Within PBEsol, intermetallic YRuCu (#74) (-2% biaxial strain in the (001) plane) (remark: without LO-TO splitting) is found to have a highest-frequency Γ mode without LO–TO splitting of 279 cm^-1.

Within r2SCAN, Sr2Cu3AgTe4 (C222) is found to have a conduction-band effective mass of 0.26 mₑ.

CuAlSeS (#9) was studied in Hartree-Fock, where its transverse acoustic velocity v$_{T}$ in polycrystalline form equals 2.798 km/s and its Θ$_{D}$ (elastic) equals 326.2 K.

Within OFR2, BaNi$_{2}$As$_{2}$ (barium nickel arsenide) (#12) (remark: doubtful: it includes the strain energy of another functional's geometry) is found to have a formation energy per atom of -0.7 eV per atom.